Simulation summary

crystal  system  method  remark  transition level above valence band of orthorhombic Hf0.5Zr0.5O2 (+1/0) [eV]
interstitial H near the interface of orthorhombic Hf0.5Zr0.5O2(100) on amorphous SiO2  2.7 Å into the amorphous SiO2 from interface 2, bonded to 1 O at charge +1, bonded to 1 Si + 1 Zr at charge -1  TASK  one site in one model; one charge is only metastable; the same calculation in HSE06 missed its lab check  5.89